Computed values

Calculations on hexagonal Sc5Si3(10-11)/orthorhombic ZnSb(001) with r2SCAN+rVV10 (remark: this method failed a lab check: work of separation) yield a work of separation of 1.84 J m⁻².
With r2SCAN+rVV10 with HSE06 band edges, we obtain for C2/c LiTa3O8(010) on P-31m Li2ZrF6(10-10) a VBM of LiTa3O8 relative to Li2ZrF6 of 3.13 eV and a CBM of LiTa3O8 relative to Li2ZrF6 of -0.95 eV.
Calculations on a film of cubic AuZn(100) on rhombohedral AlF3(01-12) with r2SCAN+rVV10 with HSE06 band edges (remark: this method failed a lab check: a barrier's change between two metals on one substrate) yield an electron injection barrier of 3.00 eV and a hole injection barrier of 7.75 eV.
With HSE06 + spin-orbit coupling, we obtain for the Hg0.3125Cd0.6875S0.125Te0.875–InSb heterointerface, pseudomorphic on InSb(110) a VBM of Hg0.3125Cd0.6875S0.125Te0.875 relative to InSb of -0.548 eV, a calculated bandgap of Hg0.3125Cd0.6875S0.125Te0.875 of 0.542 eV and a calculated bandgap of InSb of 0.077 eV.
With r2SCAN+rVV10 with HSE06 band edges, we obtain for a Cu(111)/YVO4(110) stack an electron injection barrier of 0.37 eV.
With r2SCAN with hybrid band edges, we obtain for an amorphous Sc0.7Y0.3O1.5/4H-SiC stack (remark: a learned potential made the glass; this method failed a lab check: barrier for electrons) an electron injection barrier of 0.437 eV.
With DFT (r2SCAN), we obtain for the ScNi2/BP(001) interface an interface energy per unit area of 0.33 J m⁻².
With dielectric-dependent PBE0, we obtain for an amorphous SnO2/WS2 monolayer stack (remark: a learned potential made the glass; this method failed its lab check) a calculated band-gap energy of the gate insulator of 2.889 eV.